Computed values

C₃F₃BrN₂S₃ (space group P2₁/m) was studied in r2SCAN+D3(BJ), where its ρ equals 2.252 g/cm³, its mean nearest-neighbour distance equals 1.461 Å, its unit-cell parameter a equals 7.053 Å, its b lattice parameter equals 7.026 Å, its lattice constant c equals 8.854 Å and its conventional unit-cell parameter β equals 93.25 deg. InAlTe₂ (space group I4/mcm) was studied in PBEsol, where its ρ equals 5.715 g/cm³, its mean nearest-neighbour distance equals 2.818 Å, its unit-cell parameter a equals 8.321 Å, its lattice constant c equals 6.663 Å and its average distance from the Te site to its 2 nearest neighbors equals 2.647 Å. Hf₄WN₄ (space group I4/m) was studied in r²SCAN, where its ρ equals 14.44 g/cm³, its mean nearest-neighbour distance equals 2.190 Å, its unit-cell parameter a equals 6.974 Å, its lattice constant c equals 4.510 Å and its average distance from the W site to its 4 nearest neighbors equals 2.229 Å. Within r²SCAN, Ba2RuNbO6 (space group P4/mmm) (P4/mmm order with 67% unlike pairs) is found to have a ρ of 7.005 g/cm³ and a mean nearest-neighbour distance of 2.172 Å. Within r²SCAN, ZnO₂ (space group P4₂/mnm) is found to have a ρ of 5.170 g/cm³, a mean nearest-neighbour distance of 1.921 Å, a unit-cell parameter a of 4.568 Å, a lattice constant c of 2.999 Å and a minimum pair distance r_min around Zn sites of 1.921 Å. In experiments on ZnO2 (Pa-3), the density is 5.5 g/cm³ (298 K). L12 VCo₃ ((001) in-plane biaxial strain of +0.8%) was studied in r²SCAN, where its ρ equals 8.918 g/cm³, its mean nearest-neighbour distance equals 2.460 Å, its shortest V–neighbor distance in the first coordination shell equals 2.460 Å, its longest V bond length in the first coordination shell equals 2.478 Å and its out-of-plane strain ε⊥ for the (001) orientation equals -0.718 %. ZrTlAl₂ (space group P4/mmm) was studied in r²SCAN, where its ρ equals 7.510 g/cm³, its mean nearest-neighbour distance equals 2.994 Å, its unit-cell parameter a equals 4.315 Å, its lattice constant c equals 4.152 Å and its average distance from the Tl site to its 12 nearest neighbors equals 3.013 Å. SrCuF₄ (space group Cmcm) was studied in r²SCAN, where its ρ equals 4.654 g/cm³, its mean nearest-neighbour distance equals 2.058 Å, its unit-cell parameter a equals 4.149 Å, its b lattice parameter equals 14.38 Å, its lattice constant c equals 5.433 Å and its average distance from the Cu site to its 6 nearest neighbors equals 1.987 Å. Within r2SCAN+rVV10, ZrWSe₂Te₂ (space group P-3m1) is found to have a ρ of 7.574 g/cm³, a mean nearest-neighbour distance of 2.726 Å, a unit-cell parameter a of 3.657 Å, a lattice constant c of 13.03 Å and an average distance from the W site to its 6 nearest neighbors of 2.592 Å. W₂Pt₅Ge₃Si₅ (space group R3m) was studied in PBEsol, where its ρ equals 12.31 g/cm³, its mean nearest-neighbour distance equals 2.530 Å, its unit-cell parameter a equals 3.002 Å, its lattice constant c equals 88.19 Å and its d_avg (W site to first-shell neighbours) equals 2.673 Å. Within r²SCAN, Mg₃WNi₁₂ (space group P4/mmm) is found to have a ρ of 8.533 g/cm³, a mean nearest-neighbour distance of 2.528 Å, a unit-cell parameter a of 3.605 Å, a lattice constant c of 14.39 Å and an average distance from the Ni site to its 12 nearest neighbors of 2.548 Å. SnHgSe₂ (space group Cm) was studied in r²SCAN, where its ρ equals 6.583 g/cm³, its mean nearest-neighbour distance equals 2.751 Å, its unit-cell parameter a equals 8.386 Å, its b lattice parameter equals 4.812 Å, its lattice constant c equals 6.595 Å and its conventional unit-cell parameter β equals 115.2 deg.